Computed values

Task: estimate the DFT (r2SCAN) result for LiK₂PO₄ [C2/m].
Answer: modulus of rigidity 26.4 GPa, Young's modulus 67.2 GPa, negative ratio of transverse to axial strain 0.28, density 2.73 g/cm3, bulk modulus (K) 49.6 GPa and AU 1.2

Task: estimate the r2SCAN+U result for PuSrRbCl₆ [P3̄1c].
Answer: E_form -2.52 eV per atom